First-principles data

Task: estimate the r2SCAN meta-GGA result for Ag2GeO3 [P212121] (remark: with most of the surface rearranged).
Answer: elongation of the equilibrium shape 1.05, flatness of the equilibrium shape 1.393, share of the equilibrium shape on its main form of face 50 %, mean surface energy of the equilibrium shape 0.66 J/m², formation energy of a 5 nm particle -0.898 eV per atom and sphericity of the equilibrium shape 0.89

Q: What does r2SCAN+rVV10 give for Sc5Te [No. 123]?
A: The elongation of the equilibrium shape is 1, the flatness of the equilibrium shape is 1.54, the share of the equilibrium shape on its main form of face is 35 %, the mean surface energy of the equilibrium shape is 1.041 J/m², the formation energy of a 5 nm particle is -0.187 eV per atom and the sphericity of the equilibrium shape is 0.91.

Q: What does r2SCAN+U give for MnGeO3 [No. 15]?
A: The elongation of the equilibrium shape is 1.268, the flatness of the equilibrium shape is 1.18, the share of the equilibrium shape on its main form of face is 44 %, the mean surface energy of the equilibrium shape is 0.86 J/m², the formation energy of a 5 nm particle is -1.910 eV per atom and the sphericity of the equilibrium shape is 0.89.

Q: What does r2SCAN meta-GGA give for Pb2WO5 [No. 12]?
A: The elongation of the equilibrium shape is 1.1, the flatness of the equilibrium shape is 1.34, the share of the equilibrium shape on its main form of face is 41 %, the mean surface energy of the equilibrium shape is 0.33 J/m², the formation energy of a 5 nm particle is -1.825 eV per atom and the sphericity of the equilibrium shape is 0.91.

Q: What does r2SCAN+rVV10 give for Ba12In3O4 [No. 204]?
A: The elongation of the equilibrium shape is 1, the flatness of the equilibrium shape is 1, the mean surface energy of the equilibrium shape is 0.533 J/m², the formation energy of a 5 nm particle is -1.269 eV per atom and the sphericity of the equilibrium shape is 0.96.

Q: What does r2SCAN meta-GGA give for Y2Ni3Si5 [Ibam]?
A: The elongation of the equilibrium shape is 1.09, the flatness of the equilibrium shape is 1.01, the share of the equilibrium shape on its main form of face is 25 %, the mean surface energy of the equilibrium shape is 1.567 J/m², the formation energy of a 5 nm particle is -0.625 eV per atom and the sphericity of the equilibrium shape is 0.96.

Task: estimate the r2SCAN+U result for NiTa2O6 [No. 2] (remark: with most of the surface rearranged).
Answer: elongation of the equilibrium shape 1.169, flatness of the equilibrium shape 1.06, share of the equilibrium shape on its main form of face 18 %, mean surface energy of the equilibrium shape 0.92 J/m², formation energy of a 5 nm particle -2.582 eV per atom and sphericity of the equilibrium shape 0.92

Q: What does r2SCAN+D4 give for Bi4Se3 [No. 166]?
A: The elongation of the equilibrium shape is 1, the flatness of the equilibrium shape is 3.39, the share of the equilibrium shape on its main form of face is 64 %, the mean surface energy of the equilibrium shape is 0.25 J/m², the formation energy of a 5 nm particle is -0.220 eV per atom and the sphericity of the equilibrium shape is 0.70.

Q: What does r2SCAN meta-GGA give for Sc3SiN2 [No. 194]?
A: The elongation of the equilibrium shape is 1.64, the flatness of the equilibrium shape is 1, the share of the equilibrium shape on its main form of face is 56 %, the mean surface energy of the equilibrium shape is 1.64 J/m², the formation energy of a 5 nm particle is -1.458 eV per atom and the sphericity of the equilibrium shape is 0.91.

Task: estimate the r2SCAN meta-GGA result for Ti3Ge [I-4].
Answer: elongation of the equilibrium shape 1.02, flatness of the equilibrium shape 1, share of the equilibrium shape on its main form of face 20 %, mean surface energy of the equilibrium shape 1.90 J/m², formation energy of a 5 nm particle -0.242 eV per atom and sphericity of the equilibrium shape 0.97

Q: What does r2SCAN meta-GGA give for InAlO2 [R-3m]?
A: The elongation of the equilibrium shape is 1, the flatness of the equilibrium shape is 2.08, the share of the equilibrium shape on its main form of face is 38 %, the mean surface energy of the equilibrium shape is 0.872 J/m², the formation energy of a 5 nm particle is -2.296 eV per atom and the sphericity of the equilibrium shape is 0.83.

Q: What does r2SCAN meta-GGA give for Dy3TaO7 [No. 20]?
A: The elongation of the equilibrium shape is 1.24, the flatness of the equilibrium shape is 1.11, the share of the equilibrium shape on its main form of face is 58 %, the mean surface energy of the equilibrium shape is 1.08 J/m², the formation energy of a 5 nm particle is -3.615 eV per atom and the sphericity of the equilibrium shape is 0.852.

Q: What does r2SCAN meta-GGA give for Dy2Ga2Al [No. 12]?
A: The elongation of the equilibrium shape is 1.06, the flatness of the equilibrium shape is 1.145, the share of the equilibrium shape on its main form of face is 22 %, the mean surface energy of the equilibrium shape is 1.20 J/m², the formation energy of a 5 nm particle is -0.492 eV per atom and the sphericity of the equilibrium shape is 0.94.

Q: What does r2SCAN+rVV10 give for LiScZn17 [No. 160]?
A: The elongation of the equilibrium shape is 1.01, the flatness of the equilibrium shape is 1, the share of the equilibrium shape on its main form of face is 27 %, the mean surface energy of the equilibrium shape is 1.20 J/m², the formation energy of a 5 nm particle is 0.007 eV per atom and the sphericity of the equilibrium shape is 0.96.

Q: What does r2SCAN+rVV10 give for orthorhombic Cu2GeSe3?
A: The elongation of the equilibrium shape is 1.01, the flatness of the equilibrium shape is 1.112, the share of the equilibrium shape on its main form of face is 28 %, the mean surface energy of the equilibrium shape is 0.51 J/m², the formation energy of a 5 nm particle is -0.195 eV per atom and the sphericity of the equilibrium shape is 0.92.

Task: estimate the r2SCAN meta-GGA result for YbMnO3 [No. 62].
Answer: elongation of the equilibrium shape 1.04, flatness of the equilibrium shape 1.04, mean surface energy of the equilibrium shape 1.26 J/m², formation energy of a 5 nm particle -2.725 eV per atom and sphericity of the equilibrium shape 0.92

Task: estimate the r2SCAN+rVV10 result for monoclinic ZnP2.
Answer: elongation of the equilibrium shape 1.135, flatness of the equilibrium shape 1.21, share of the equilibrium shape on its main form of face 44 %, mean surface energy of the equilibrium shape 0.84 J/m², formation energy of a 5 nm particle -0.177 eV per atom and sphericity of the equilibrium shape 0.90

Q: What does r2SCAN+rVV10 give for L12 La3In [Pm-3m]?
A: The elongation of the equilibrium shape is 1, the flatness of the equilibrium shape is 1, the share of the equilibrium shape on its main form of face is 55 %, the mean surface energy of the equilibrium shape is 0.952 J/m², the formation energy of a 5 nm particle is -0.148 eV per atom and the sphericity of the equilibrium shape is 0.93.

Q: What does r2SCAN+D4 give for Bi10Te3 [R-3m]?
A: The elongation of the equilibrium shape is 1, the flatness of the equilibrium shape is 2.17, the share of the equilibrium shape on its main form of face is 44 %, the mean surface energy of the equilibrium shape is 0.33 J/m², the formation energy of a 5 nm particle is 0.003 eV per atom and the sphericity of the equilibrium shape is 0.82.

Q: What does r2SCAN meta-GGA give for Zr7N8 [No. 2]?
A: The elongation of the equilibrium shape is 1.01, the flatness of the equilibrium shape is 1.037, the share of the equilibrium shape on its main form of face is 30 %, the mean surface energy of the equilibrium shape is 1.47 J/m², the formation energy of a 5 nm particle is -1.716 eV per atom and the sphericity of the equilibrium shape is 0.83.

Task: estimate the r2SCAN meta-GGA result for Zr5Ga3 [No. 193].
Answer: elongation of the equilibrium shape 1, flatness of the equilibrium shape 1.13, share of the equilibrium shape on its main form of face 35 %, mean surface energy of the equilibrium shape 1.809 J/m², formation energy of a 5 nm particle -0.299 eV per atom and sphericity of the equilibrium shape 0.98

Q: What does r2SCAN+rVV10 give for MgB4 [Pnma]?
A: The elongation of the equilibrium shape is 1, the flatness of the equilibrium shape is 1.24, the share of the equilibrium shape on its main form of face is 31 %, the mean surface energy of the equilibrium shape is 2.30 J/m², the formation energy of a 5 nm particle is -0.012 eV per atom and the sphericity of the equilibrium shape is 0.95.

Task: estimate the r2SCAN+rVV10 result for Sc5Se5S2 [No. 12].
Answer: elongation of the equilibrium shape 1.05, flatness of the equilibrium shape 1.13, share of the equilibrium shape on its main form of face 42 %, mean surface energy of the equilibrium shape 0.709 J/m², formation energy of a 5 nm particle -1.869 eV per atom and sphericity of the equilibrium shape 0.89

Q: What does r2SCAN+rVV10 give for Ca2Ni3Rh [No. 166]?
A: The elongation of the equilibrium shape is 1.05, the flatness of the equilibrium shape is 1, the mean surface energy of the equilibrium shape is 1.58 J/m², the formation energy of a 5 nm particle is -0.042 eV per atom and the sphericity of the equilibrium shape is 0.97.

Q: What does r2SCAN meta-GGA give for HfOsSi [Ima2]?
A: The elongation of the equilibrium shape is 1, the flatness of the equilibrium shape is 1.09, the share of the equilibrium shape on its main form of face is 48 %, the mean surface energy of the equilibrium shape is 2.39 J/m², the formation energy of a 5 nm particle is -0.610 eV per atom and the sphericity of the equilibrium shape is 0.94.

Q: What does r2SCAN meta-GGA give for Lu6Co2In [No. 71]?
A: The elongation of the equilibrium shape is 1.17, the flatness of the equilibrium shape is 1.01, the share of the equilibrium shape on its main form of face is 19 %, the mean surface energy of the equilibrium shape is 1.33 J/m², the formation energy of a 5 nm particle is -0.017 eV per atom and the sphericity of the equilibrium shape is 0.96.

Task: estimate the r2SCAN meta-GGA result for Hf4TlC3 [No. 194].
Answer: elongation of the equilibrium shape 1, flatness of the equilibrium shape 1.06, share of the equilibrium shape on its main form of face 42 %, mean surface energy of the equilibrium shape 2.078 J/m², formation energy of a 5 nm particle -0.664 eV per atom and sphericity of the equilibrium shape 0.90

Task: estimate the r2SCAN meta-GGA result for Fe3Al8 [No. 15].
Answer: elongation of the equilibrium shape 1.05, flatness of the equilibrium shape 1.04, share of the equilibrium shape on its main form of face 15 %, mean surface energy of the equilibrium shape 1.641 J/m², formation energy of a 5 nm particle -0.048 eV per atom and sphericity of the equilibrium shape 0.96

Task: estimate the r2SCAN meta-GGA result for VW3 [No. 225].
Answer: elongation of the equilibrium shape 1, flatness of the equilibrium shape 1, share of the equilibrium shape on its main form of face 54 %, mean surface energy of the equilibrium shape 3.60 J/m², formation energy of a 5 nm particle 0.333 eV per atom and sphericity of the equilibrium shape 0.97

Task: estimate the r2SCAN meta-GGA result for Sc5In2O2 [No. 74] (remark: with most of the surface rearranged).
Answer: elongation of the equilibrium shape 1.04, flatness of the equilibrium shape 1.017, share of the equilibrium shape on its main form of face 46 %, mean surface energy of the equilibrium shape 1.06 J/m², formation energy of a 5 nm particle -1.526 eV per atom and sphericity of the equilibrium shape 0.94

Task: estimate the r2SCAN+rVV10 result for RhPdPb4 [No. 97].
Answer: elongation of the equilibrium shape 1.09, flatness of the equilibrium shape 1, share of the equilibrium shape on its main form of face 30 %, mean surface energy of the equilibrium shape 0.78 J/m², formation energy of a 5 nm particle -0.030 eV per atom and sphericity of the equilibrium shape 0.98

Task: estimate the r2SCAN+rVV10 result for NaYTe4 [No. 125] (remark: with most of the surface rearranged).
Answer: elongation of the equilibrium shape 1, flatness of the equilibrium shape 1.31, share of the equilibrium shape on its main form of face 33 %, mean surface energy of the equilibrium shape 0.47 J/m², formation energy of a 5 nm particle -0.911 eV per atom and sphericity of the equilibrium shape 0.94